* Au (gold) in Fm-3m, one carbon atom captured by a single vacancy, C next to 5 Au: DFT (r2SCAN) shortest carbon-gold distance 2.06 Å, offset of the carbon atom from the closest occupied gold site (perfect-crystal position) 1.81 Å, separation between the carbon atom and the closest vacant gold lattice site 2.3 Å